DFT results

4H-silicon carbide, Co incorporated on the Si sublattice (CoSi), on the hexagonal site of Si, net spin 4 μB at charge -1 and 3 μB at charge -2; HISS (remark: the spin is unsure); mass-weighted atomic displacement between the relaxed -1 and -2 charge states 0.51 amu^½ Å; largest atom displacement on changing charge state, -1/-2 0.05 Å
aqueous cleavage of the Si-Ge bond of SiH-Ge at a corner of a ten-atom cage cut from silicon and capped with H, as on a (111) face, with Si elsewhere (a cluster model of SiGe) by OH⁻, 3 further explicit waters, etchant at 1 mol/L, direct path with no adduct; PBE0-D3(BJ)/SMD//B3LYP-D4 (remark: this method missed its lab check; the change with temperature is unreliable; ωB97M-V's barriers for Ge and SiGe are far above those from measured etch rates); log10 of the pseudo-first-order Eyring rate constant per bond in s⁻¹ at 80 °C and 1 mol/L etchant 3.2